First-principles data

## BaMgS₂(001) surface (space group Pnma), 6.9-Å-thick slab
MACE-MPA-0+D3(BJ) (machine-learned potential) results
surface energy γ: 0.74 J/m2

## gadolinium vanadate (space group I4₁/amd), Lu_Gd center, 1 of 6 replaced
PBEsol+SOC results
remark: doubtful
net magnetic moment of the simulation cell (spin only): 34.77 Bohr magnetons
largest local magnetic moment (spin contribution): 6.742 Bohr magnetons
largest orbital moment magnitude on any atom: 0.013 Bohr magnetons

## ordered SnS₁.₂Se₀.₈ (space group Cm), Ga_Sn center (next to 6 S), 1 of 10 replaced
r²SCAN+D3(BJ)-ATM+SOC results
remark: doubtful: it includes the strain energy of another functional's geometry
energy of substitution: 0.86 eV

## SrAgBi(001) surface (space group P4/nmm), 7.5-Å-thick slab
DFT-r2SCAN results
average distance from each atom to its closest neighbor: 3.137 angstrom
z_max − z_min of the slab's atomic positions: 4.393 angstrom
minimum atomic pair distance r_min: 3.067 angstrom

## CaLa2Cu3 (space group P4/mmm)
PET-OMat-S (machine-learned potential) results
lowest q = 0 optical phonon frequency ν_opt (minus sign if imaginary): 43.58 cm^-1

## InGa₂P₃(100) surface (space group C2), 11.8-Å-thick slab
DFT-HSE06 results
theoretical lowest direct bandgap: 1.928 eV

## MgRh3In2 (space group P-3m1), (10-10) surface, 7.7 Å film
DFT-HSE06 results
remark: doubtful: it includes the strain energy of another functional's geometry
surface energy γ: 1.92 J/m2

## Sn₂Si₄CGe₅ (space group R3), Sb_Sn center (next to 4 Ge), 12.5% Sb substitution
BEEF-vdW results
near-Fermi-level density of states (DOS, window half-width ≈ 0.4 eV): 0.189 states/eV per atom

## WMo₄S₅Se₅ (space group Cm)
HSE06+D3(BJ) results
theoretical lowest direct bandgap: 1.893 eV

## In₂GaAlTe₄ (space group C2)
PET-OMat-S (machine-learned potential) results
lowest q = 0 optical phonon frequency ν_opt (minus sign if imaginary): 16.61 cm^-1

## Pd₂NiAg₃Sn₂ (space group Pm), Au_Pd center (site 2 of 2), 1 of 8 replaced
DFT-PBEsol results
energy of substitution: 0.50 eV

## Mg₅IrPd₄ (space group P4/mmm)
DFT (LDA) results
near-Fermi-level density of states (DOS, window half-width ≈ 0.2 eV): 0.296 states/eV per atom